* PdSeI2(100) (space group P-1), 12.3 Å slab: SCAN+rVV10 calculated band gap 0.32 eV
* Sc6In2N (space group Fm-3m), neutral V_Sc, pure-element reservoirs, 36-atom supercell: r2SCAN formation energy 1.55 eV
* Hf3Zr2S5Se5 (space group Cm), sheet, 1 layer: LDA electron affinity 5.33 eV
* Zr6B2CS3 (space group P-1), Br_S (site 1 of 2), 1 in every 9 substituted: OFR2 density of states within about 0.4 eV of the Fermi level 0.340 states/eV per atom
* Ga7P3AsSb3 (space group P1): r2SCAN lattice constant a 4.087 Å, lattice constant b 4.087 Å, lattice constant c 23.51 Å
* Pd5Sn(010) (space group Cmmm), 11.4 Å slab: r²SCAN+SOC (remark: doubtful: it includes the strain energy of another functional's geometry) surface energy 1.67 J/m2
* VSnO2(11-20) (space group R-3m), 7.6 Å slab: r2SCAN density of states within about 0.2 eV of the Fermi level 0.308 states/eV per atom, largest spin moment on one atom 1.935 μB
* TiRu2Al (space group P4/mmm), (110) surface, 4.3 Å film: PBEsol surface energy 2.65 J/m2
* Mn4RhCo3 (space group I4/mmm), (100) surface, 10.1 Å film: HSE06 (remark: doubtful: it includes the strain energy of another functional's geometry) surface energy 1.24 J/m2
* FeRh2Ge (space group I4/mmm), (100) surface, 4.0 Å film: r2SCAN magnetic moment 1.10 μB/atom
* InAl7N8 (space group Pm), As_N (site 5 of 8), 1 in every 16 substituted: LAK (remark: doubtful: it includes the strain energy of another functional's geometry) substitution energy 5.92 eV
* W2S2SeTe (space group Cm): N12-SX calculated smallest direct gap 1.814 eV
* Fe5Al3B2 (space group P4/mbm), neutral V_Fe (4-fold site), pure-element reservoirs, 40-atom supercell: PBEsol formation energy 1.86 eV
* Tl2ZrCl4Br2 (space group C2/m): PET-OMat-S (machine-learned potential) formation energy -1.60 eV/atom
* In6P2AsSb3 (space group Pmm2), Cd_In (site 6 of 6), 1 in every 12 substituted: PBEsol+D3(BJ) (remark: doubtful: it includes the strain energy of another functional's geometry) substitution energy 0.64 eV
* HfVO4(001) (space group P21/c), 9.7 Å slab: vdW-DF largest spin moment on one atom 1.005 μB
* ZnSbI (space group Cmcm), two-dimensional crystal, thickness of 2 layers: LDA electron affinity 4.51 eV
* CaMgGe(001) (space group Pnma), 8.3 Å slab: MS-B86bl electron affinity 2.32 eV
* Ta2NbSi2 (space group P4/mbm): PET-OMAD-S (machine-learned potential) shear modulus (Hill average) 107.9 GPa, Young's modulus (Hill average) 272.9 GPa, elastic constant C11 338.0 GPa, elastic constant C12 124.7 GPa, elastic constant C13 132.4 GPa, elastic constant C33 285.1 GPa
* Y2ScZn (space group P4mm), Lu_Y (next to 1 Sc, 8 Y and 4 Zn), 1 in every 16 substituted: vdW-DF2 density of states within about 0.4 eV of the Fermi level 1.329 states/eV per atom
* Ti2WRu(110) (space group P4/mmm), 8.7 Å slab: r²SCAN+SOC density of states within about 0.2 eV of the Fermi level 1.165 states/eV per atom
* Co4Pd2PtMn2 (space group C2/m): HSE06 density of states within about 0.4 eV of the Fermi level 0.312 states/eV per atom, spin polarisation near the Fermi level -32.88 %, largest spin moment on one atom 3.990 μB
* Rb2NaAs (space group P63/mmc), Sn substituting for As, 1 in 8: HSE06 (remark: doubtful: the cells may be in different spin or electronic states, so their differences needn't come from the stated change) calculated widest gap near the Fermi level 0.359 eV
* TiCoAl2(11-20) (space group R-3m), 5.5 Å slab: r2SCAN density of states within about 0.2 eV of the Fermi level 0.727 states/eV per atom, spin polarisation near the Fermi level 2.73 %, largest spin moment on one atom 1.731 μB